DFT results

* α-cristobalite SiO2(101) with 4.9 F per nm², etch step (*O)2SiF2 + ClF3(g) → (*O)SiF3 + *OClF2 (ClF3 breaking the Si-O back bond; once the site has reacted with 1 HF), 1.63 nm² cell: HSE06-D3(BJ)//r2SCAN+rVV10 (remark: not checked against measurements) energy of adsorption before reaction (negative = favourable) -0.26 eV